Calculated properties

formula  space group  system  method  remark  result
monoclinic Al<sub>2</sub>As<sub>3</sub>GaInSb  Cm  -  mBEEF  -  m<sub>e</sub>* 0.08 m₀
rhombohedral Ag<sub>3</sub>Bi<sub>2</sub>FrRb<sub>2</sub>  R-3m  -  r2SCAN  -  min. optical phonon freq. at Γ (imag. as negative) 25.93 1/cm; ⟨ε<sub>∞</sub>⟩ 7.846; zero-frequency electronic refractive index (directional average) 2.801
orthorhombic Ga<sub>2</sub>SSe<sub>2</sub>  Imm2  biaxial ε<sub>∥</sub> = -1%, (001) plane  r2SCAN  -  volume 24.0 Å3/atom
tetragonal Ag<sub>2</sub>BaSe<sub>4</sub>Si  I-42m  biaxial ε<sub>∥</sub> = +0.5%, (001) plane  r2SCAN  without LO-TO splitting  highest-frequency Γ mode without LO–TO splitting 407 1/cm
monoclinic Au<sub>2</sub>Cs<sub>3</sub>P<sub>2</sub>Rb  Pm  biaxial ε<sub>∥</sub> = -1.5%, (001) plane  PBEsol  -  strain energy 0.859 meV/atom; average in-plane stress (tensile positive) -0.282 GPa
rhombohedral Mg<sub>3</sub>O<sub>7</sub>Zn<sub>4</sub>  R3m  biaxial ε<sub>∥</sub> = +2%, (0001) plane  r2SCAN  -  out-of-plane strain ε<sub>⊥</sub> for the (0001) orientation -1.459 %
GaAlS2Se  Cm  +1% biaxial strain in the (100) plane  LDA  -  strain energy 1.314 meV/atom; average in-plane stress (tensile positive) 0.956 GPa
rhombohedral ordered CdSe<sub>0.8</sub>Te<sub>0.2</sub>  R3m  -  Stillinger-Weber (force field)  -  G<sub>Hill</sub> 27.57 GPa; Young's modulus E in the Hill approximation 69.90 GPa; elastic stiffness coefficient c<sub>11</sub> 87.75 GPa; elastic stiffness coefficient c<sub>12</sub> 31.59 GPa; elastic stiffness coefficient c<sub>13</sub> 29.51 GPa; elastic stiffness coefficient c<sub>33</sub> 94.84 GPa
tetragonal Al<sub>6</sub>NbTi  P4/mmm  -  PBEsol  -  bulk modulus K 122 GPa
orthorhombic O<sub>4</sub>P<sub>4</sub>Se<sub>3</sub>  Amm2  -  r2SCAN  -  density 3.158 g/cm^3; ⟨d<sub>NN</sub>⟩ 1.778 Å; a 9.685 Å; lattice parameter b 3.280 Å; cell length c 14.06 Å; avg. NN distance at the P site (4 neighbors) 2.268 Å
orthorhombic CrPt<sub>2</sub>  Immm  -  PET-OMat-S (machine-learned potential)  not the ground state  bulk modulus K 166 GPa
Cs2NaGaH6  Fm-3m  on the lattice of Cs2NaInH6  r2SCAN  -  min. optical phonon freq. at Γ (imag. as negative) 68.64 1/cm; ⟨ε<sub>∞</sub>⟩ 3.621; zero-frequency electronic refractive index (directional average) 1.903; birefringence (n<sub>e</sub> − n<sub>o</sub>) 0.000
cubic Au<sub>4</sub>PdSr  F-43m  -  WC  -  volume 19.8 Å3/atom
trigonal Hg<sub>2</sub>MgSSe<sub>2</sub>  P3m1  -  r2SCAN  -  electronic density of states near the Fermi level (within about 0.2 eV) 0.350 states/eV per atom
trigonal CSn<sub>11</sub>  P3m1  -  PBEsol  -  bulk modulus K 45 GPa
Si2Ge3C  Imm2  -  PBEsol  without LO-TO splitting  highest-frequency Γ mode without LO–TO splitting 644 1/cm
tetragonal Al<sub>4</sub>AuInY  P4/mmm  -  PBEsol  -  volume 19.6 Å3/atom
monoclinic ordered Zr<sub>0.5</sub>Ti<sub>0.5</sub>S<sub>3</sub>  Pm  -  r2SCAN+D3(BJ)-ATM  -  theoretical E<sub>g</sub> 0.87 eV
SrRh3Ga2  P6/mmm  -  PET-OMat-S (machine-learned potential)  -  volume 18.1 Å3/atom
tetragonal MoSnTi<sub>2</sub>  P4/mmm  -  r2SCAN  -  ab-plane electron-phonon resistivity at 300 K 36.21 μΩ cm; c-axis resistivity due to electron-phonon scattering at 300 K 29.47 μΩ cm; λ<sub>e</sub>-ph 0.340; electron mean free path (EMFP) at 300 K 5.953 nm
cubic Cu<sub>2</sub>In  Fd-3m  -  HISS  -  electronic density of states near the Fermi level (within about 0.2 eV) 0.163 states/eV per atom
K2CaMgF6  Fm-3m  -  LDA  -  theoretical minimum direct band gap 6.828 eV
trigonal Hf<sub>3</sub>SSe<sub>5</sub>  P3m1  -  rVV10  -  density 7.033 g/cm^3; ⟨d<sub>NN</sub>⟩ 2.675 Å; a 3.773 Å; cell length c 18.43 Å; avg. NN distance at the Hf site (6 neighbors) 2.683 Å
orthorhombic CuNiZr<sub>4</sub>  Cmmm  in the Zr<sub>4</sub>PdCu lattice  MACE-MPA-0 (machine-learned potential)  without LO-TO splitting  highest-frequency Γ mode without LO–TO splitting 191 1/cm
rocksalt CZr  -  -1% uniaxial deformation along [111]  LDA  -  electronic density of states near the Fermi level (within about 0.2 eV) 0.155 states/eV per atom; mean Fermi velocity ⟨v<sub>F</sub>⟩ 5.425 10⁵ m/s
rhombohedral AsCTi<sub>2</sub>  R-3m  -  SevenNet-0 (machine-learned potential)  doubtful: it relaxed to a cell whose proportions differ from the given one's by over 8%; without LO-TO splitting  highest-frequency Γ mode without LO–TO splitting 501 1/cm
monoclinic CrNa<sub>2</sub>S<sub>4</sub>Ti  P2/m  -  optB86b-vdW  -  electronic density of states near the Fermi level (within about 0.2 eV) 0.450 states/eV per atom; spin polarization P close to the Fermi level 74.97 %; highest spin magnetic moment among all atomic sites 3.080 μ_B
tetragonal CuHf<sub>3</sub>  P4/mmm  -  LAK  -  electronic density of states near the Fermi level (within about 0.2 eV) 0.861 states/eV per atom; mean Fermi velocity ⟨v<sub>F</sub>⟩ 2.214 10⁵ m/s
BaCa3S4  P4/mmm  at 2 GPa  r2SCAN  -  volume 25.2 Å3/atom
cubic InMgNiPd  F-43m  -  r2SCAN  -  electronic density of states near the Fermi level (within about 0.2 eV) 0.480 states/eV per atom; mean Fermi velocity ⟨v<sub>F</sub>⟩ 7.343 10⁵ m/s; direction-averaged ω<sub>p</sub> 7.093 eV; direction-averaged ρλ 8.014 10⁻¹⁶ Ω m²
orthorhombic C<sub>6</sub>CrSi<sub>4</sub>Ti  Pmm2  -  PBEsol  without LO-TO splitting  highest-frequency Γ mode without LO–TO splitting 870 1/cm
orthorhombic As<sub>2</sub>Ga<sub>2</sub>NSb  Imm2  -  LAK  -  electronic density of states near the Fermi level (within about 0.2 eV) 0.282 states/eV per atom